crystal, system, method, ⁶⁹Ga quadrupole coupling constant [MHz], N↑ − N↓ in the atom's Voronoi cell [electrons]
hexagonal gallium mononitride, "beryllium replacing gallium, charge 0, spin 1/2, about C3v symmetry, nucleus: Ga with 4 N at 1.95 Å, 2.98 Å from the atom with the most spin", DD-PBE0 on HSE06 geometries, 1.25, -0.003